First-principles data

Crystal  Space group  Case  Method  Remark  Result
Hf3Nb3Al2C4  P-3m1, no. 164  -  WC  -  density of states within about 0.4 eV of the Fermi level 0.317 states/eV per atom
CuNiS2  P3m1, no. 156  -  PBEsol  -  density of states within about 0.4 eV of the Fermi level 0.512 states/eV per atom
Hf4TaC5  I4/m, no. 87  chlorine incorporated on the carbon sublattice (Cl_C) (next to 4 Hf and 2 Ta), with 5% chlorine  PBEsol  -  density of states within about 0.4 eV of the Fermi level 0.190 states/eV per atom
MnFeCoNi5  P4/mmm, no. 123  chromium incorporated on the manganese sublattice (Cr_Mn), sublattice concentration 1/4  PBEsol  -  density of states within about 0.4 eV of the Fermi level 0.989 states/eV per atom; spin polarisation near the Fermi level -6.90 %; net spin moment of the cell 37.56 μB; largest spin moment on one atom 3.113 μB
V2AlO4  I4_1/amd, no. 141  neutral missing vanadium atom (Va_V), 28-atom supercell  PBE  -  density of states within about 0.4 eV of the Fermi level 0.491 states/eV per atom; spin polarisation near the Fermi level 21.41 %; net spin moment of the cell 1.575 μB; largest spin moment on one atom 1.590 μB
Pd2GeSi  Pmn2_1, no. 31  -  WC  -  density of states within about 0.4 eV of the Fermi level 0.273 states/eV per atom
TiMoS2Se2  P-6m2  neutral O interstitial, 24-atom cell  GFN1-xTB (tight binding)  doubtful: the average over energy may be far from the value at the Fermi level itself, and can even change the other way  density of states within about 0.4 eV of the Fermi level 0.565 states/eV per atom
Be5Hf  P6/mmm, no. 191  -  PBE  -  density of states within about 0.4 eV of the Fermi level 0.225 states/eV per atom; shear modulus (Hill average) 122.0 GPa; Young's modulus (Hill average) 279.1 GPa; elastic constant C11 266.2 GPa; elastic constant C12 83.19 GPa; elastic constant C13 48.75 GPa
L21 MnCo2Ge  -  vanadium incorporated on the manganese sublattice, with 12.5% vanadium  optB86b-vdW  -  density of states within about 0.4 eV of the Fermi level 0.463 states/eV per atom; spin polarisation near the Fermi level 43.94 %; net spin moment of the cell 38.03 μB; largest spin moment on one atom 3.048 μB
Pt3Au  Cmmm  Ag substituting for Pt (next to 2 Au and 10 Pt), 16.7% Ag  RPBE  -  density of states within about 0.4 eV of the Fermi level 0.821 states/eV per atom
W9Ge6Si11Sb  Cm, no. 8  -  PBE  -  density of states within about 0.4 eV of the Fermi level 0.212 states/eV per atom
TaSn2Se6  -  sheet  PBE+rVV10L  -  density of states within about 0.4 eV of the Fermi level 0.253 states/eV per atom
Co3NiSi4  R3, no. 146  neutral missing nickel atom (V_Ni), 32-atom supercell  r2SCAN  -  density of states within about 0.4 eV of the Fermi level 0.334 states/eV per atom
PtCu4  R-3m, no. 166  neutral missing platinum atom (V_Pt), 35-atom supercell  r2SCAN  -  density of states within about 0.4 eV of the Fermi level 0.334 states/eV per atom
C11b molybdenum digermanide  -  gallium incorporated on the germanium sublattice (Ga_Ge), sublattice concentration 1/18  PBE  -  density of states within about 0.4 eV of the Fermi level 0.281 states/eV per atom
B2 AuZn  -  neutral antisite zinc on the gold sublattice (Zn_Au), 32-atom supercell  PBEsol  -  density of states within about 0.4 eV of the Fermi level 0.231 states/eV per atom
Si2GeSn  P-6m2, no. 187  -  PBE  doubtful  density of states within about 0.4 eV of the Fermi level 0.119 states/eV per atom
Co2Cu  P-3m1, no. 164  -  r2SCAN  -  density of states within about 0.4 eV of the Fermi level 0.635 states/eV per atom; spin polarisation near the Fermi level -57.53 %; largest spin moment on one atom 1.807 μB
VW2N3  P-6m2  neutral N vacancy (next to 6 W), 24-atom cell  PBEsol  -  density of states within about 0.4 eV of the Fermi level 0.376 states/eV per atom
NbWS4  P-6m2, no. 187  -  GFN1-xTB (tight binding)  -  density of states within about 0.4 eV of the Fermi level 0.509 states/eV per atom
Heusler LuAu2In  -  palladium incorporated on the gold sublattice (Pd_Au), sublattice concentration 1/16  r2SCAN  -  density of states within about 0.4 eV of the Fermi level 0.361 states/eV per atom
TaSiC2  P6_3mc, no. 186  aluminum incorporated on the silicon sublattice (Al_Si), sublattice concentration 1/8  rSCAN  -  density of states within about 0.4 eV of the Fermi level 0.295 states/eV per atom
PdNiSi4  R-3m  neutral C interstitial, 24-atom cell  PBE  -  density of states within about 0.4 eV of the Fermi level 0.291 states/eV per atom
Co3NiAg4Cu8  P3m1  -  r2SCAN  -  density of states within about 0.4 eV of the Fermi level 0.470 states/eV per atom; spin polarisation near the Fermi level -41.22 %; largest spin moment on one atom 2.110 μB; energy of mixing from CoAgCu2 and NiAgCu2 in the P3m1 structure 0.086 meV/atom
RuIr  R-3m, no. 166  platinum incorporated on the ruthenium sublattice (Pt_Ru), sublattice concentration 1/16  r2SCAN  -  density of states within about 0.4 eV of the Fermi level 0.907 states/eV per atom
RhCo2  P-6m2  Au substituting for Co (site 3 of 5), 4.17% Au  PBE  -  density of states within about 0.4 eV of the Fermi level 1.123 states/eV per atom; spin polarisation near the Fermi level -32.67 %; net spin moment of the cell 48.24 μB; largest spin moment on one atom 1.959 μB
TiNb2Al9  C2/m, no. 12  neutral missing aluminum atom (V_Al) (site 2 of 5), 36-atom supercell  PBE  -  density of states within about 0.4 eV of the Fermi level 0.403 states/eV per atom
ZrTiN2  R-3m  neutral Ti vacancy, 28-atom cell  PBEsol  -  density of states within about 0.4 eV of the Fermi level 0.283 states/eV per atom
MgLaGa  P-62m  -  PBE+D3(BJ)  -  density of states within about 0.4 eV of the Fermi level 0.537 states/eV per atom
Ti2NbN3  P-1  neutral Ti vacancy (site 1 of 2), 24-atom cell  LDA  -  density of states within about 0.4 eV of the Fermi level 0.374 states/eV per atom
TiWAl6  C2/m, no. 12  neutral interstitial hydrogen atom (H_i), 24-atom supercell  PBE  -  density of states within about 0.4 eV of the Fermi level 0.315 states/eV per atom
TiNbRu4Al2  P4/mmm, no. 123  gallium incorporated on the aluminum sublattice (Ga_Al) (site 1 of 2), sublattice concentration 1/8  PBEsol  -  density of states within about 0.4 eV of the Fermi level 0.623 states/eV per atom